{"compound": "bixbyite Y2O3", "system": "yttrium vacancy adjacent to an aluminum-on-yttrium substitution (V_{Y}–Al_{Y}), charge -3, C1 symmetry", "method": "RPBE at r2SCAN's lattice", "⟨d(Al–O)⟩ over 2 O neighbors of the defect Al [Å]": 1.809}